According to SevenNet-0 (machine-learned potential), a (101) slab of AuZr4As (P4/mcc, no. 124) (t_film = 4.2 Å) has an E_surf of 1.3 J m⁻².
At the MACE-MPA-0 (machine-learned potential) level, a (110) slab of Pt3Co2 (I4/mmm, no. 139) (t_film = 7.6 Å) shows an E_surf of 2.1 J m⁻².